HfO2(-111) (monoclinic, clean surface), Hf atom (in C4H12HfN2; bonded to 2 N, and to 3 O of the surface) of the adsorbed product of the step Hf(NMe2)3* → Hf(NMe2)2* + NMe2* (earlier: Hf(NMe2)4 dissociates at its bond to NMe2), surface coverage 0.76 nm⁻² by HSE06 ΔSCF on r2SCAN+rVV10 geometries (remark: its lab check passed, but had no case like this; the product may have lower forms; less sure for a transition metal in a compound) → ΔBE(Hf 4f7/2) vs. the substrate peak -0.74 eV